Computed values

Q: What does r²SCAN give for Ba3MgSb2O9 (space group P-3m1)?
A: The max. phonon frequency is 741 cm^-1, the average phonon frequency ⟨ω⟩ is 309 cm^-1, the Debye temperature from the mean phonon frequency is 592 K, the maximum phonon gap is 33 cm^-1, the vibrational zero-point energy is 57.4 meV atom⁻¹ and the specific heat c<sub>v</sub> at 298 K is 0.369 J/g·K.

Task: estimate the r²SCAN result for AgRhF7 (space group Pnma).
Answer: max. phonon frequency 723 cm^-1 and highest LO phonon frequency at Γ 723 cm^-1

Q: What does r²SCAN give for Ag1 Bi2 O6 Ru1 (space group R3)?
A: The max. phonon frequency is 615 cm^-1, the average phonon frequency ⟨ω⟩ is 273 cm^-1, the Debye temperature from the mean phonon frequency is 525 K, the maximum phonon gap is 22 cm^-1, the vibrational zero-point energy is 50.9 meV atom⁻¹ and the specific heat c<sub>v</sub> at 298 K is 0.289 J/g·K.

Task: estimate the r2SCAN+rVV10 result for Br3 In1 (space group C2/m).
Answer: max. phonon frequency 226 cm^-1, highest LO phonon frequency at Γ 225 cm^-1, average phonon frequency ⟨ω⟩ 114 cm^-1, Debye temperature from the mean phonon frequency 218 K, maximum phonon gap 0 cm^-1 and vibrational zero-point energy 21.2 meV atom⁻¹